- SiHCl₃ on Ni/Si-terminated NiSi(111) with 2.6 preadsorbed Si atoms per nm², 1.16 nm² of surface per periodic cell: rev-vdW-DF2 net charge of the adsorbed species by Bader analysis -0.04 e, work function change upon adsorption, ΔΦ -0.34 eV, highest harmonic vibrational frequency of the adsorbate 2234 cm^-1
- SiI₂N(CH₃)₂/t-WSi₂(112) (Si-terminated): rev-vdW-DF2 net charge of the adsorbed species by Bader analysis -0.48 e, work-function difference between the surface with and without the adsorbate, one adsorbate per 1.24 nm² -0.58 eV, highest harmonic vibrational frequency of the adsorbate 3048 cm^-1
- hexafluoroacetylacetone (enol) adsorbed on bare α-quartz SiO2(0001), closed by siloxane bridges, coverage 0.70 per nm², intact: r2SCAN+rVV10 net charge of the adsorbed species by Bader partitioning -0.01 e, shift in the local vacuum level above the surface upon adsorption 0.05 eV
- N₂O on the 2×1 reconstructed Ge(100) surface terminated by one H per dimer atom, coverage 0.78 × 10¹⁴ cm⁻², molecular state: r2SCAN+rVV10 net charge of the adsorbed species by Bader partitioning -0.04 e, shift in the local vacuum level above the surface upon adsorption 0.05 eV
- cyclo[CH(SiI2)CHCHCHCH] adsorbed on Si-terminated tetragonal MoSi2(112): rev-vdW-DF2 (remark: the surface itself rearranges) net charge of the adsorbed species by Bader analysis -2.42 e, work-function difference between the surface with and without the adsorbate, one adsorbate per 1.24 nm² -0.14 eV, highest harmonic vibrational frequency of the adsorbate 2982 cm^-1
- F atom adsorbed on Ir(111) at a Si precoverage of 16.5 nm⁻², 1.03 nm² of surface per periodic cell: rev-vdW-DF2 (remark: the layer has a lower arrangement that the search missed; the layer is metastable) net charge of the adsorbed species by Bader analysis -0.86 e, work function change upon adsorption, ΔΦ 0.26 eV, highest harmonic vibrational frequency of the adsorbate 633 cm^-1
- CH₃C(C)CH₃ adsorbed on the Mo(110) surface: rev-vdW-DF2 net charge of the adsorbed species by Bader analysis -0.91 e, work-function difference between the surface with and without the adsorbate, one adsorbate per 1.12 nm² -0.42 eV, highest harmonic vibrational frequency of the adsorbate 3002 cm^-1
- iPrOH adsorbed on fluorinated α-Al2O3(0001), with 15.3 bridging F per nm², coverage 0.73 × 10¹⁴ cm⁻², molecular state: r2SCAN+rVV10 net charge of the adsorbed species by Bader partitioning 0.03 e, shift in the local vacuum level above the surface upon adsorption -0.36 eV
- TiCpNCl2 adsorbed on N/Ti-terminated TiN(100): rev-vdW-DF2 net charge of the adsorbed species by Bader analysis -1.15 e, work-function difference between the surface with and without the adsorbate, one adsorbate per 1.07 nm² 0.55 eV, highest harmonic vibrational frequency of the adsorbate 3163 cm^-1
- cyclo[CCCHCHCCCHCH] adsorbed on Al/Ir-terminated IrAl(110): rev-vdW-DF2 net charge of the adsorbed species by Bader analysis -1.79 e, work-function difference between the surface with and without the adsorbate, one adsorbate per 1.02 nm² -0.96 eV, highest harmonic vibrational frequency of the adsorbate 3085 cm^-1
- OH adsorbed at the fluorinated (1̄11) face of monoclinic HfO₂, 18.3 F per square nanometre, coverage 0.76 × 10¹⁴ cm⁻², molecular state: r2SCAN+rVV10 (remark: the surface is metastable, as it has a lower form; a bond of the surface opens) net charge of the adsorbed species by Bader partitioning -0.64 e, shift in the local vacuum level above the surface upon adsorption -0.28 eV, modulus of the adsorbate's Hirshfeld-projected spin magnetic moment 0.01 μB
- SiCH₃ adsorbed on the Al-terminated θ-CuAl₂(001) surface: rev-vdW-DF2 net charge of the adsorbed species by Bader analysis -1.36 e, work-function difference between the surface with and without the adsorbate, one adsorbate per 1.46 nm² -0.06 eV, highest harmonic vibrational frequency of the adsorbate 3025 cm^-1
- EtOH adsorbed on bare β-Ga2O3(010), coverage 0.73 per nm², intact: r2SCAN+rVV10 (remark: the surface is metastable, as it has a lower form) net charge of the adsorbed species by Bader partitioning 0.05 e, shift in the local vacuum level above the surface upon adsorption -0.63 eV
- CCCHCC* on Al/Co-terminated CoAl(110): rev-vdW-DF2 net charge of the adsorbed species by Bader analysis -2.12 e, work-function difference between the surface with and without the adsorbate, one adsorbate per 0.91 nm² -0.31 eV, highest harmonic vibrational frequency of the adsorbate 3030 cm^-1
- atomic O adsorbed on bare 4H-SiC(11-20), coverage of 0.93 nm⁻²: r2SCAN+rVV10 (remark: a bond of the surface opens) net charge of the adsorbed species by Bader partitioning -1.73 e, shift in the local vacuum level above the surface upon adsorption 0.01 eV, modulus of the adsorbate's Hirshfeld-projected spin magnetic moment 0.00 μB
- MoO₂Cl₂/Si₀.₅Ge₀.₅(100) adsorption system, clean p(2×2) substrate with buckled dimers, coverage 0.82 × 10¹⁴ cm⁻², molecular state: r2SCAN+rVV10 (remark: one random arrangement of the alloy; at best metastable, as a reacted form is lower in r2SCAN+rVV10) net charge of the adsorbed species by Bader partitioning -1.04 e, shift in the local vacuum level above the surface upon adsorption 0.20 eV
- Ti(CH₃C(CH₂)CH₃)(CH₃)Cl₂ adsorbate on the Al-terminated Al₃Ti(110) slab: rev-vdW-DF2 net charge of the adsorbed species by Bader analysis -2.35 e, work-function difference between the surface with and without the adsorbate, one adsorbate per 1.4 nm² -0.03 eV, highest harmonic vibrational frequency of the adsorbate 3003 cm^-1
- NO adsorbed on bare Ni(111), coverage 1.20 per nm², intact: r2SCAN+rVV10 net charge of the adsorbed species by Bader partitioning -0.58 e, adsorption-induced work function change 0.28 eV, modulus of the adsorbate's Hirshfeld-projected spin magnetic moment 0.29 μB
- atomic H adsorbed on bare anatase TiO2(101), coverage of 0.86 nm⁻²: r2SCAN+rVV10 (remark: a self-trapped state could be lower; the gap nearly closes, so it's sensitive to the cell and method) net charge of the adsorbed species by Bader partitioning 0.61 e, shift in the local vacuum level above the surface upon adsorption -0.49 eV, modulus of the adsorbate's Hirshfeld-projected spin magnetic moment 0.00 μB
- H₂O adsorbed on GaN(0001) with 3/4 ML Cl (three Cl per four top Ga atoms), coverage 0.95 × 10¹⁴ cm⁻², molecular state: r2SCAN+rVV10 (remark: distant slab atoms move, so it may depend on the cell's size; the slab has an unscreened polarization field) net charge of the adsorbed species by Bader partitioning 0.02 e, shift in the local vacuum level above the surface upon adsorption 0.02 eV
- HCOO on Cp-precovered Ru(0001) (1.9 Cp/nm²), 1.59 nm² of surface per periodic cell: rev-vdW-DF2 net charge of the adsorbed species by Bader analysis -0.65 e, work function change upon adsorption, ΔΦ -0.09 eV, highest harmonic vibrational frequency of the adsorbate 2921 cm^-1
- CCHCHCHC adsorbed on Al/Ni-terminated NiAl(110) precovered with 8.5 O per nm², 0.94 nm² cell: rev-vdW-DF2 (remark: the layer rearranges into a higher form than its reference, and a lower one may exist) net charge of the adsorbed species by Bader analysis -2.14 e, work function change upon adsorption, ΔΦ -0.69 eV, highest harmonic vibrational frequency of the adsorbate 3093 cm^-1
- SiHBr adsorbed on the W(110) surface: rev-vdW-DF2 net charge of the adsorbed species by Bader analysis -0.46 e, work-function difference between the surface with and without the adsorbate, one adsorbate per 1.14 nm² 0.09 eV, highest harmonic vibrational frequency of the adsorbate 1596 cm^-1
- N₂O on an unsupported h-BN monolayer, coverage 0.74 × 10¹⁴ cm⁻², molecular state: r2SCAN+rVV10 net charge of the adsorbed species by Bader partitioning -0.01 e, shift in the local vacuum level above the surface upon adsorption -0.01 eV